According to DFT (r2SCAN), rhombohedral O6SnTiZn2 (R3) (remark: without LO-TO splitting) has a highest optical phonon frequency at Γ of 672 cm-1. According to GFN1-xTB (tight binding), GeSi4 (I-4m2) (remark: without LO-TO splitting) has a highest optical phonon frequency at Γ of 439 cm-1. At the DFT (r2SCAN) level, In5N2P2As (Imm2) (remark: without LO-TO splitting) shows a highest optical phonon frequency at Γ of 481 cm-1. According to PET-OMat-S (machine-learned potential), orthorhombic Ni2SiZr2 (Immm) (remark: without LO-TO splitting) has a highest optical phonon frequency at Γ of 393 cm-1.